Calculated properties

Within r2SCAN meta-GGA, BiCaO6SrY (P222) is found to have a calculated band gap Eg of 2.80 eV.